First-principles data

Crystal; Symmetry; Functional; Magnetic moment [μB per atom]
TaCo6Al5; Cmmm; r²SCAN; 0.00
Ac2TiVS6; P21/c; r²SCAN; 0.00
K2AlF6; P-3m1; r²SCAN; 0.11
NiRhO4; I41md; r2SCAN+U; 0.13